DFT results

orthorhombic GeSc2Te3S [No. 44] | PW91 (remark: doubtful: it includes the strain energy of another functional's geometry) | formation energy from the elements: -0.86 eV/atom
hexagonal ScTe (scandium monotelluride) [No. 194], neutral Te vacancy (site 2 of 2), 32-site supercell | GGA-PBE | mean density of states in a window of roughly ±0.4 eV centred on EF: 0.780 states/eV per atom
tetragonal Hf2CN [No. 123], (110) surface plane, 6.8-Å-thick slab | GGA-PBEsol | mean NN distance: 2.225 Å | distance between the top and bottom atomic planes of the slab: 4.698 Å | shortest interatomic contact: 2.160 Å
Fe3CoPtNi [Amm2] | MACE-MPA-0 (machine-learned potential) | formation energy from the elements: -0.08 eV/atom
monoclinic In3AlP3As [No. 6], neutral In vacancy (site 1 of 3), 32-site supercell | LDA (remark: doubtful: the moment doesn't fit the electron count, so bands are partly filled on this k-mesh) | calculated widest DOS gap near the Fermi level EF: 0.545 eV | calculated HOMO-LUMO gap: 0.000 eV
monoclinic ordered Hf0.25Ti0.75O2 [No. 3], neutral Ti vacancy (site 2 of 3), 24-site supercell | GGA-PBE (remark: doubtful) | total magnetic moment per cell: 4.001 μB | largest single-site spin moment (m_max): 0.592 μB
tetragonal ZrTaC2 [No. 123], neutral Zr vacancy, 32-atom supercell, referenced to the pure elements | GGA-PBE | E_f: 6.53 eV
orthorhombic cobalt monophosphide, (100) surface plane, 12.5-Å-thick slab | vdW-DF2 | workfunction: 5.10 eV
orthorhombic HfZrS2O2 [No. 65] | SevenNet-0 (machine-learned potential) | atomic volume: 17.3 Å³/atom
rock-salt magnesium sulphide [No. 225], (001) surface plane, 10.4-Å-thick slab | HSE06@PBE | ionization potential: 6.24 eV
α-thorium disilicide, (110) surface plane, 7.2-Å-thick slab | r²SCAN | γ_surf: 0.97 J/m2
trigonal AuCuSnBi [No. 156] | GGA-PBEsol (remark: doubtful: it includes the strain energy of another functional's geometry) | formation energy from the elements: -0.05 eV/atom